First-principles data

GGA-PBEsol predicts that the point defect Cd(Ag) (site 1 of 3) in Ag2Cu (P-3m1) (1 in 24) has a substitutional energy of -0.24 eV.